First-principles data

## splitting of surface-bound (CH3)2NNH2 into surface-bound CH3N(CH2)NH2 and H on the ruthenium (0001) surface already carrying 1.9 cyclopentadienyl ligands per square nanometer, 1.59 nm² surface supercell
harmonic transition-state theory on rev-vdW-DF2 results
remark: this method missed its lab check on clean surfaces' barriers; may be too fast, as any rise to the separated fragments isn't counted
log10 of the forward rate constant in s⁻¹ (200 °C): 6.9
log10 of the forward rate constant in s⁻¹ (300 °C): 7.9
log10 of the forward rate constant in s⁻¹ (400 °C): 8.6

## surface reaction Ir(CH2CHCH2)(CO)3* + O* ⟶ Ir(CO)3* + CH2CH(CH2)O* on the Ir(100) slab
harmonic transition-state theory on rev-vdW-DF2 results
remark: this method missed its lab check on barriers; no saddle was found on the path
log10 of the forward rate constant in s⁻¹ (200 °C, per site at unit coverages): -11.9
log10 of the forward rate constant in s⁻¹ (300 °C, per site at unit coverages): -7.2
log10 of the forward rate constant in s⁻¹ (400 °C, per site at unit coverages): -3.9
log10 of the backward rate constant in s⁻¹ (300 °C, per site at unit coverages): -8.8

## reaction Rh(cyclo[CCH2CH2CHCHCH2CH2CH])(acac)* → Rh(acac)* + cyclo[CCH2CH2CHCHCH2CH2CH]* on Rh(211), acac: acetylacetonate
harmonic transition-state theory on r2SCAN+rVV10//rev-vdW-DF2 results
remark: the same calculation in rev-vdW-DF2 missed its lab check on barriers; an adsorbate's ring lies on the surface, and has nearly left its metal; the slab's lower magnetic state isn't used
log10 of the forward rate constant in s⁻¹ (200 °C): 11.7
log10 of the forward rate constant in s⁻¹ (300 °C): 11.9
log10 of the forward rate constant in s⁻¹ (400 °C): 12.0

## surface reaction CH3CH2OH_ads → CH3CHOH_ads + H_ads on Mo(110) with 10.7 × 10¹⁴ cm⁻² of preadsorbed CO, 1.12 nm² surface supercell
harmonic transition-state theory on r2SCAN+rVV10//rev-vdW-DF2 results
remark: the same calculation in rev-vdW-DF2 missed its lab check on clean surfaces' barriers
log10 of the forward rate constant in s⁻¹ (200 °C): 3.0
log10 of the forward rate constant in s⁻¹ (300 °C): 4.7
log10 of the forward rate constant in s⁻¹ (400 °C): 5.8
log10 of the reaction probability per collision from the gas (300 °C, if the layer doesn't block it): -7.7